Calculated properties

r2SCAN run on orthorhombic Al6 Ti1 W1 (Cmmm, orthorhombic), neutral aluminum vacancy (V_Al) (site 3 of 3), 32-atom cell, from the pure elements finished: defect formation enthalpy ΔH_f = 1.74 eV